First-principles data

InMo₄C₂As (P-6m2) by r2SCAN → D_calc 8.812 g/cm^3, mean NN distance 2.296 Å, a 3.177 Å, unit-cell parameter c 12.88 Å, average Mo-site bond length (3 nearest neighbors) 2.133 Å
VHfSi₂C₄ (P3m1) by r2SCAN → D_calc 5.803 g/cm^3, mean NN distance 1.926 Å, a 3.211 Å, unit-cell parameter c 10.69 Å, average V-site bond length (4 nearest neighbors) 1.958 Å
HfHgSe2 (R-3m) by r2SCAN → D_calc 7.143 g/cm^3, mean NN distance 2.896 Å, a 3.741 Å, unit-cell parameter c 30.91 Å, average Se-site bond length (3 nearest neighbors) 2.664 Å
AgRhIr₂ (Pmm2) by r2SCAN → D_calc 16.74 g/cm^3, mean NN distance 2.667 Å, a 2.733 Å, b-axis length 3.822 Å, unit-cell parameter c 5.652 Å, average Ag-site bond length (12 nearest neighbors) 2.788 Å
ZrRu6P4 (P-6m2) by r2SCAN → D_calc 9.079 g/cm^3, mean NN distance 2.371 Å, a 6.840 Å, unit-cell parameter c 3.708 Å, average Zr-site bond length (12 nearest neighbors) 2.938 Å
Sc₂Ti₆O (P-3m1) by r2SCAN → D_calc 4.257 g/cm^3, mean NN distance 2.286 Å, a 6.099 Å, unit-cell parameter c 4.760 Å, average Sc-site bond length (12 nearest neighbors) 3.023 Å
TaCeSbO (P4/nmm) by PBEsol → D_calc 9.824 g/cm^3, mean NN distance 2.582 Å, a 4.011 Å, unit-cell parameter c 9.639 Å, average Ce-site bond length (4 nearest neighbors) 2.334 Å
GaPd₂Mg (P4/mmm) by PBEsol → D_calc 8.652 g/cm^3, mean NN distance 2.687 Å, a 4.162 Å, unit-cell parameter c 3.400 Å, average Pd-site bond length (12 nearest neighbors) 2.772 Å
BaAgOH (P4/nmm) by r2SCAN → D_calc 6.767 g/cm^3, mean NN distance 2.270 Å, a 3.918 Å, unit-cell parameter c 8.382 Å, average Ag-site bond length (5 nearest neighbors) 2.111 Å
CuNiRhTi (Pmmm) by r2SCAN → D_calc 8.997 g/cm^3, mean NN distance 2.545 Å, a 3.457 Å, b-axis length 3.737 Å, unit-cell parameter c 3.901 Å, average Ti-site bond length (12 nearest neighbors) 2.617 Å
Au2HgGeS2Te2 (Fmm2) by r2SCAN → D_calc 7.547 g/cm^3, mean NN distance 2.459 Å, b-axis length 8.749 Å, unit-cell parameter c 11.71 Å, average Au-site bond length (4 nearest neighbors) 2.626 Å
GaNaSe₂O₈ (C2/m) by r2SCAN → D_calc 4.036 g/cm^3, mean NN distance 1.727 Å, a 8.120 Å, b-axis length 5.392 Å, unit-cell parameter c 7.122 Å, lattice parameter β (conventional cell) 92.34 °
barium molybdate (P2₁/m) by r2SCAN → D_calc 4.796 g/cm^3, mean NN distance 1.910 Å, a 4.723 Å, b-axis length 5.881 Å, unit-cell parameter c 7.498 Å, lattice parameter β (conventional cell) 98.70 °; vs measured: BaMoO4 (scheelite, I41/a): density = 4.975 g/cm³
HfVTi2N4 (I4/mmm) by PBEsol (remark: not the ground state; doubtful) → D_calc 8.154 g/cm^3, mean NN distance 2.109 Å, a 4.277 Å, unit-cell parameter c 8.489 Å, average V-site bond length (6 nearest neighbors) 2.119 Å
ordered GeSe₀.₇₅Te₀.₂₅ (Cmmm) by r2SCAN → D_calc 5.840 g/cm^3, mean NN distance 2.826 Å, a 8.068 Å, b-axis length 11.43 Å, unit-cell parameter c 4.040 Å, average Ge-site bond length (6 nearest neighbors) 2.856 Å
FeRuHfSc (F-43m) by r2SCAN → D_calc 9.989 g/cm^3, mean NN distance 2.738 Å, a 6.324 Å, average Hf-site bond length (8 nearest neighbors) 2.738 Å
Hf₂Na₂O₅ (C2/m) by r2SCAN → D_calc 5.431 g/cm^3, mean NN distance 2.014 Å, a 12.62 Å, b-axis length 3.858 Å, unit-cell parameter c 6.077 Å, lattice parameter β (conventional cell) 93.72 °
SrCaMgAsBi (Cmc2₁) by r2SCAN → D_calc 4.754 g/cm^3, mean NN distance 2.879 Å, a 4.535 Å, b-axis length 17.21 Å, unit-cell parameter c 7.802 Å, average Bi-site bond length (8 nearest neighbors) 3.251 Å
ordered Ge₀.₅Sn₀.₅SSe (Cm) by r2SCAN+D3(BJ) → D_calc 4.969 g/cm^3, mean NN distance 2.497 Å, a 13.64 Å, b-axis length 3.631 Å, unit-cell parameter c 6.280 Å, lattice parameter β (conventional cell) 117.3 °
Zr2TiFe3 (R-3m) by r2SCAN (remark: doubtful) → D_calc 6.949 g/cm^3, mean NN distance 2.702 Å, a 5.139 Å, unit-cell parameter c 12.47 Å, average Ti-site bond length (6 nearest neighbors) 2.554 Å
Al₃As₂P (P3m1) by PBEsol → D_calc 3.292 g/cm^3, mean NN distance 2.411 Å, a 3.963 Å, unit-cell parameter c 9.709 Å, average P-site bond length (4 nearest neighbors) 2.396 Å
Ta3V2N5 (P-6m2) by PBEsol → D_calc 12.12 g/cm^3, mean NN distance 2.144 Å, a 2.857 Å, unit-cell parameter c 13.86 Å, average V-site bond length (6 nearest neighbors) 2.098 Å
TiCu₄Se₄ (I-42m) by r2SCAN → D_calc 5.785 g/cm^3, mean NN distance 2.418 Å, a 5.623 Å, unit-cell parameter c 11.22 Å, average Se-site bond length (5 nearest neighbors) 2.432 Å
chalcopyrite MgSiN2 (I-42d) by HSE06 → D_calc 3.171 g/cm^3, mean NN distance 1.834 Å, a 4.592 Å, unit-cell parameter c 7.987 Å, average Mg-site bond length (4 nearest neighbors) 2.093 Å; vs measured: MgSiN2 (Pna21): density = 3.14 g/cm³ (ceramic, 300 K)